Simulation summary

Au substituting for Pd in Mg2YPd [Cmcm] (1 in 6) was studied in r2SCAN, where its density of states within about 0.4 eV of the Fermi energy equals 0.529 states/eV per atom.
Within HSE06, tetragonal ordered In0.125Ga0.875 [No. 139] is found to have a volume of 19.6 Å3/atom.
Within LDA, hexagonal NaGeP [No. 186] (remark: doubtful: it includes the strain energy of another functional's geometry) is found to have a heat of formation of -0.30 eV atom⁻¹.
The (0001) surface of Rh3Al4 [R-3m] (6.7 Å film) was studied in PBEsol, where its work function Φ equals 4.33 eV.
Within PBEsol, a neutral Ti vacancy (8-fold site) in Ti3IrCo2 [P4/mmm] (24-atom cell) (remark: doubtful) is found to have a largest local magnetic moment (spin contribution) of 0.433 μB.
Within LDA, trigonal CsYMnBr6 (11-20) [No. 149] (slab thickness = 7.0 Å) is found to have a net spin moment of 0.56 Bohr magnetons per atom.
Within r2SCAN, triclinic MgAl2S2Se2 [No. 1] is found to have a volume of 23.9 Å3/atom.
Within vdW-DF3-opt1, tetragonal CaRhSb2 (100) [No. 129] (slab thickness = 4.3 Å) (remark: doubtful: it includes the strain energy of another functional's geometry) is found to have a γ_surf of 0.82 J/m2.
Within LDA, monoclinic Ta2Se3 (110) [No. 11] (slab thickness = 5.9 Å) (remark: doubtful: it includes the strain energy of another functional's geometry) is found to have a γ_surf of 0.64 J/m2.
A (001) film of Au5Cu4 (about 7 Å thick, with Li for the outermost Au) was studied in r2SCAN (remark: doubtful), where its density of states within about 0.2 eV of the Fermi energy equals 0.282 states/eV per atom.
hexagonal ScAg3Al2 [No. 194] was studied in r2SCAN+SOC, where its density of states within about 0.4 eV of the Fermi energy equals 0.409 states/eV per atom.
A neutral Sn-on-Te antisite (site 4 of 5) in Zr4SnSe5Te5 [P3m1] (45-atom cell) was studied in r2SCAN+D3(BJ)-ATM, where its density of states within about 0.4 eV of the Fermi energy equals 0.305 states/eV per atom.
Within PBEsol, a neutral interstitial H atom in tetragonal VMnNi14 [No. 123] (vs. pure elements, 32 atoms/cell) is found to have a ΔE_f of -0.23 eV.
Li2YLuS4 [I-4m2] was studied in HSE06, where its volume equals 20.0 Å3/atom.
Within PBEsol, orthorhombic TiPdSi (010) [No. 62] (slab thickness = 3.7 Å) is found to have a γ_surf of 2.23 J/m2.
Within mBEEF, neutral antisite As on the In sublattice (site 6 of 7) in triclinic In7GaP3As5 [No. 1] (vs. pure elements, 32 atoms/cell) (remark: doubtful: it includes the strain energy of another functional's geometry) is found to have a ΔE_f of 2.05 eV.
Ga at the Sn position in triclinic Pb8Sn2S5Se5 [No. 2] (1 out of 4) was studied in PBEsol, where its unit cell dimension a equals 4.205 Å, its lattice constant b equals 7.291 Å, its lattice parameter c equals 17.31 Å, its mean dopant-site bond length (CN = 6) equals 2.851 Å and its change in cell volume per atom equals -0.855 %.
Within rVV10, a neutral Te vacancy (site 1 of 4) in TiPt3Te8 [P-3m1] (36-atom cell, from the pure elements) (remark: doubtful) is found to have a ΔE_f of 1.49 eV.
Within r2SCAN, Cd substituting for Al in Sr3AlO4F [I4/mcm] (1 in 4) is found to have a unit cell dimension a of 6.790 Å, a lattice parameter c of 11.46 Å, a mean dopant-site bond length (CN = 4) of 2.097 Å and a change in cell volume per atom of 3.373 %.
A neutral Rh vacancy in CaMnRhP2 [I-4m2] (25-atom cell, from the pure elements) was studied in r2SCAN, where its ΔE_f equals 1.94 eV.
Within PBEsol, Sb substituting for Nb in Nb3S4 [P63/m] (1 in 12) is found to have a density of states within about 0.4 eV of the Fermi energy of 0.354 states/eV per atom.
Within PBEsol+D3(BJ), a 2D form of rhombohedral BaBi2O4 [No. 166] (1L) is found to have a CBM depth below vacuum of 1.68 eV.
trigonal RhGe4 (10-10) [No. 152] (slab thickness = 3.6 Å) was studied in PET-OMat-S (machine-learned potential), where its γ_surf equals 0.85 J/m2.
Se at the Te position in stannite Cu2HgSiTe4 (1 out of 16) was studied in SevenNet-l3i5 (machine-learned potential), where its substitutional energy equals -0.22 eV.
Within SevenNet-l3i5 (machine-learned potential), In3Ga4Ge2 [P-62m] (remark: without LO-TO splitting) is found to have a maximum zone-center phonon frequency (no LO-TO splitting) of 122 1/cm.
Within r2SCAN, Cu at the Pd position in rhombohedral Pd3AuSn2Sb6 [No. 148] (1 out of 6) is found to have a unit cell dimension a of 9.311 Å, a lattice parameter c of 11.37 Å, a mean dopant-site bond length (CN = 6) of 2.666 Å and a change in cell volume per atom of -0.510 %.
Re at the Hg position in cinnabar-type HgSe (1 out of 12) was studied in DSH, where its total spin magnetic moment of the cell equals 1 μB and its largest local magnetic moment (spin contribution) equals 1.140 μB.
Within optB88-vdW, hexagonal La2GaAl2Ge (11-20) [No. 187] (slab thickness = 6.5 Å) is found to have a work function Φ of 3.47 eV.
Within PBEsol+DMFT, CaRu2C2 [I4/mmm] is found to have a long-time d-shell moment in the paramagnet (maximum over sites) of 0.056 μB, a largest instantaneous d-shell magnetic moment of 1.496 μB and a quasiparticle mass enhancement of 1.079.
Within r2SCAN, AgIBr2 [C2/m] is found to have a unit cell dimension a of 7.528 Å, a lattice constant b of 4.223 Å, a lattice parameter c of 8.021 Å, a mass density of 5.148 g/cc, a ⟨d_NN⟩ of 2.770 Å and an angle β between the conventional lattice vectors a and c of 93.32 °.
Within r2SCAN, a neutral native Te interstitial in monoclinic TiSn3S4Te4 [No. 12] (simulation box of 36 atoms) is found to have a density of states within about 0.4 eV of the Fermi energy of 0.383 states/eV per atom.
Within MACE-MPA-0 (machine-learned potential), a neutral Se vacancy (site 2 of 3) in Tl2SiSe3 [P-1] (36-atom cell, from the pure elements) is found to have a ΔE_f of 1.84 eV.